Computed values

compound & space group & case & theory & remark & result \\
\hline
C$_2$H$_2$* dissociation to 2 CH* on Rh(111) pre-covered with 23.8 B atoms/nm² & - & 1.01 nm² surface supercell & harmonic transition-state theory on optB88-vdW//rev-vdW-DF2 & the same calculation in rev-vdW-DF2 missed its lab check on clean surfaces' barriers; the surface itself rearranges; the layer rearranges into a lower form than its reference; the layer has a lower arrangement that the search missed; counts from the reactant's rearranged layer; the top may be too high, as its layer is in a higher form than the reactant's & log10 of the forward rate constant in s⁻¹ (200 °C) 1.9; log10 of the forward rate constant in s⁻¹ (300 °C) 3.8; log10 of the forward rate constant in s⁻¹ (400 °C) 5.1; log10 of the backward rate constant in s⁻¹ (300 °C, per site at unit coverages) 4.6 \\
gaseous CH2FCl⁻ & - & doublet, in loosely held pieces, anion of: chlorofluoromethane & ωB97X-D3(BJ) & - & zero-point energy 0.696 eV; lowest harmonic wavenumber 70 cm-1; highest harmonic wavenumber 3254 cm-1 \\
initially bare Mo(110), after adsorbing 14.3 Br per nm² & - & 0.84 nm² cell & rev-vdW-DF2//r2SCAN+rVV10 & a rebuilt layer, which a real surface needn't reach; r2SCAN+rVV10 missed its lab check on level shifts & work function 5.68 eV; change in work function from the unmodified surface 0.90 eV \\
adsorbed F$_2$ on amorphous InGaZnO$_4$ at an OH coverage of 6.9 groups per nm² & - & coverage 0.86 per nm², reacted: split into F (on Ga and Zn) and F (on Ga), 1 F-F bond opened & r2SCAN+rVV10 & one small patch, and a learned potential made the glass; the surface is metastable, as it has a lower form & shortest bond from adsorbate F to surface Zn 2.09 Å; shortest bond from adsorbate F to surface Ga 1.78 Å; shortest hydrogen bond (O-H···F, from the surface's H to the acceptor) 2.01 Å \\
isolated neutral Ca–I diatomic system & - & zero of energy at infinitely separated atoms, lowest electronic state obtained & scalar-relativistic PBE0 & not checked against measurements & interaction energy (2 Å apart) 2.819 eV; interaction energy (2.2 Å apart) -0.649 eV; interaction energy (2.4 Å apart) -2.360 eV \\
SiO2 on the polar faces of 4H-SiC (model 4) & - & C atom (bonded to 1 F at 1.39 Å and 3 C at 1.63 Å; bonded to the added F; 0.9 Å into the 4H-SiC from the interface at the Si face (0001) of 4H-SiC) at a C dangling bond (backed by three C, a C on a Si site of the top layer) with added F (charge 0; 0.2 Å into the 4H-SiC from the interface at the Si face (0001) of 4H-SiC) in a stack & HSE06 ΔSCF & atoms' shifts narrowly missed their lab check; one small model of the interface & core-level C 1s binding-energy shift (relative to the same atom without the defect) 2.17 eV \\
a single Ir adatom on Ir(111) with Al in a quarter of its top layer & - & - & transition-state theory on PBEsol with r2SCAN+rVV10's prefactor & not checked against measurements; the added element's arrangement is assumed & rate per path of hopping in the easiest direction (25 °C) 1.6e+06 s⁻¹; rate per path of hopping in the easiest direction (100 °C) 2.8e+07 s⁻¹; rate per path of hopping in the easiest direction (250 °C) 7.4e+08 s⁻¹; rate per path of hopping in the easiest direction (400 °C) 4.5e+09 s⁻¹ \\
reactant complex of the gas-phase protolysis MoH2Cp2 + HCOOH → MoH2(HCOO)Cp + CpH & - & spin-zero state & ωB97X-D3(BJ) & - & Mo-C distance (bond that the reaction breaks) 2.23 Å; Mo-C Mayer bond order (bond that the reaction breaks) 2.46; H-O distance (bond that the reaction breaks) 0.99 Å; H-O Mayer bond order (bond that the reaction breaks) 0.89; Mo-O distance (bond that the reaction forms) 3.66 Å; Mo-O Mayer bond order (bond that the reaction forms) 0.00 \\
ZrRuSi & No. 189 & r2SCAN-optimized geometry & HSE06 & - & product ρλ of resistivity and mean free path (constant mean free path, along a) 47.2 ×10⁻¹⁶ Ω m²; product ρλ of resistivity and mean free path (constant mean free path, along c) 6.72 ×10⁻¹⁶ Ω m²; product ρλ of resistivity and mean free path (constant mean free path, from the conductivity's mean over directions) 15.7 ×10⁻¹⁶ Ω m² \\
bare, unpassivated (100) TiN & - & Si atom (bonded to 3 H and Si) of intact adsorbed Si2H6, adsorbed at a surface density of 0.86 × 10¹⁴ per cm² & RPBE ΔSCF on r2SCAN+rVV10 geometries & not checked against measurements & core-level Si 2p3/2 binding-energy shift (relative to Si bonded to 3 H and Si in gaseous Si2H6, after adding the adsorbate-free surface's work function) -2.87 eV \\
F occupying the oxygen site in amorphous 2:3:1 In-Ga-Zn oxide & - & O site with d(O–Ga) = 1.91 Å, d(O–Zn) = 1.95, 1.98 Å and d(O–In) = 2.20 Å in the defect-free cell, ε$_F$ at CBM, μ = ½E(F$_2$) and ½E(O$_2$) & DD-PBE0 & a learned potential made the glass; not checked against measurements; one site in one model; the ion has left its site, so it's more like an interstitial near a neutral vacancy & formation energy (charge -1) 0.17 eV \\
the gas-phase dissociative ionization e⁻ + Ga(SiMe3)Cl2 → Ga(SiMe3)Cl⁺ (rearranged) + Cl + 2 e⁻ & - & - & B2GP-PLYP-D3(BJ)//ωB97X-D3(BJ) & not checked against measurements & thermochemical threshold energy at 0 K 9.69 eV \\
OH-terminated amorphous SiO$_2$ (4.1 OH nm⁻²) & - & tetrakis(ethylmethylamido)hafnium adsorbed, A = 1.45 nm², P = 10 Pa & transition-state theory on HSE06-D3(BJ)//r2SCAN+rVV10 & not checked against measurements; one patch of a glass that a learned potential made; the slab has a lower form & log10 of the equilibrium fractional coverage by the intact molecule, ignoring reactions (250 °C) -4.5 \\
amorphous mixed oxide of indium, gallium and zinc in the atomic proportions 5:1:6 & - & In atom (neighbours O at 2.14, 2.16, 2.16, 2.17 and 2.27 Å; nearest metal Zn at 3.00 Å; 3.46 Å from the defect) at interstitial H (charge 0; as H on metal; nearest metals Zn at 1.8 Å, Zn at 1.8 Å, In at 2.1 Å, Zn at 2.9 Å and In at 3.5 Å) & r2SCAN & a learned potential made the glass; the structure isn't a minimum in HSE06; this form is never the stable one in HSE06 & net s spin on the atom (in its PAW sphere) -0.002 electrons; net p spin on the atom (in its PAW sphere) -0.002 electrons; net d spin on the atom (in its PAW sphere) 0.000 electrons \\
beta-silicon nitride & - & tin substituting for silicon, charge state -2, Sn relaxed off-center, resembling an interstitial–vacancy pair & HSE06 & its small supercell probably lowers the symmetry & on-site force constant of Sn (softest direction) 12.5 eV/Å²; on-site force constant of Sn (intermediate direction) 12.6 eV/Å²; on-site force constant of Sn (stiffest direction) 24.4 eV/Å² \\
bulk NiCl2 & R-3m & etch reaction NiCl2(s) + Hacac(g) → NiCl(acac)(g) + HCl(g) & ωB97M-V//r2SCAN+rVV10 & only r2SCAN+rVV10 has a lab check's verdict & overall reaction energy per atom removed 2.28 eV \\
Al3Sc & Pm-3m & randomly placed Sc vacancies, 2.9 per 100 lattice sites, or 12% of the Sc sites & r2SCAN on PBEsol geometries & - & density of states at the Fermi level 0.31 states/(eV atom) \\
native oxide of Co metal (wurtzite CoO(0001) model, 5.7 bridging OH groups per nm²) & - & reaction Ru(EtCp)2 → C14H17Ru* + H* (by C-H scission, and then H2O leaves to the gas; Ru(EtCp)2 = bis(ethylcyclopentadienyl)ruthenium) at a full inhibitor layer of acetylacetone (enol) (bound by Hacac + OH* → C5H7O2* + H2O; 2.8 per nm²), 1.40 nm² surface unit cell & r2SCAN+rVV10 & not checked against measurements; other bonds change too & reaction energy (from the separated reactants to the adsorbed products) 1.46 eV; reaction energy (from the separated reactants to the separated products) 2.39 eV \\
AlN (aluminum nitride) & No. 186 & cleavage along the (11$\bar{2}$0) plane, wurtzite, cleaved across the 1.55 Å interlayer spacing, mixed Al/N termination on both faces & PBEsol on rescaled r2SCAN geometries & not checked against measurements & relaxed work of separation (both faces together, in the 1×1 cell) 4.84 J/m²; rigid work of separation (both faces together, unrelaxed) 5.71 J/m²; peak traction (in rigid separation, estimated at r2SCAN's peak opening) 43.3 GPa \\
4H-silicon carbide & No. 186 & oxygen interstitial adjacent to chlorine substituting for carbon, 4H polytype, charge +1, on the C site with 4 Si at 1.89 Å, atom: Cl with 2 Si at 2.04 to 2.10 Å and 1 O at 2.23 Å, part of the defect & PBEsol ΔSCF on r2SCAN geometries & such values missed their lab check, which had only other elements & core-level Cl 2p binding-energy shift (relative to Cl on C's site at charge +3) -2.44 eV \\
amorphous Ta$_{36}$Si$_{14}$N$_{50}$ with one Ta atom replaced by Ir & - & site average & r2SCAN & not checked against measurements; a learned potential made the glass; only 1 site gave a value & substitution energy (against bulk Ir and bulk Ta) 1.57 eV \\
first transition state in the aqueous cleavage of the Si-O bond of Si(OH)-O at a bridgehead of the cage Si(OSiH2O)3SiH (a cluster model of SiO2) by water & - & 3 further explicit waters, in pure water, associative path; at this point: Si-O forms & B3LYP-D4/C-PCM & - & Si-O distance (bond to the leaving group) 1.663 Å; magnitude of the imaginary frequency 80 cm-1; Si-O distance (forming bond) 2.160 Å; angle between the forming bond and the bond to the leaving group 85 degrees \\
amorphous Al2O3 with 7.2 OH per nm² & - & reaction iPrOH → OiPr* + H* (by O-H scission; iPrOH = isopropanol), 1.11 nm² cell & r2SCAN+rVV10 & one patch of a glass that a learned potential made; the slab has a lower form & Bader charge of the reacting Al atom at the transition state 2.60 e; Bader charge of the reacting H atom at the transition state 0.64 e \\
amorphous mixed oxide of indium, gallium and zinc in the atomic proportions 5:1:3 & - & O atom (bonded to 3 In and 1 Zn; 2.88 Å from the defect) at an O vacancy (charge +2; the missing O was bonded to 3 In and 1 Zn; nearest metals Zn at 2.1 Å, In at 2.5 Å, In at 2.8 Å, In at 2.9 Å and Zn at 3.2 Å) & r2SCAN & not checked against measurements; a learned potential made the glass; includes a lasting rearrangement of the glass; without the cell's charged background, about 0.2 eV higher per unit of positive charge; with the core hole its sign may differ & initial-state O 1s binding-energy shift (relative to its element's mean in the defect-free film) 0.08 eV; initial-state O 1s binding-energy shift (relative to the same atom without the defect) 0.04 eV \\